{"compound": "hydroxylated monoclinic HfO2(-111), with 2.3 terminal OH and 2.3 bridging OH per nm²", "system": "surface Hf atom (bonded to 6 O, and to O of the adsorbate; 1.5 Å below the adsorbate-free surface's top heavy atom) beside intact adsorbed AlMe2(OiPr), coverage 0.76 per nm²", "method": "PBEsol ΔSCF on r2SCAN+rVV10 geometries", "remark": "its lab check passed, but had no case like this; less sure for a transition metal in a compound", "XPS chemical shift of Hf 4f7/2 from the substrate component [eV]": 0.13}
{"compound": "silanol-terminated SiO2 (α-cristobalite, (101) face) with 4.9 single ≡Si–OH sites per nm²", "system": "Hf atom (in C12H16HfN; bonded to N and 10 C, and to O of the surface) of the adsorbed product of the step O-Hf(MeCp)2(OMe)* + NH3 → O-Hf(MeCp)2(NH2)* + MeOH (earlier: Hf(MeCp)2Me(OMe) binds at O-H and loses Me as CH4), θ = 0.61 nm⁻²", "method": "PBEsol ΔSCF on r2SCAN+rVV10 geometries", "remark": "not checked against measurements; the product may have lower forms; less sure for a transition metal in a compound", "core-level Hf 4f7/2 binding-energy shift (relative to Hf bonded to O and 11 C in gaseous Hf(MeCp)2Me(OMe)) [eV]": 0.71}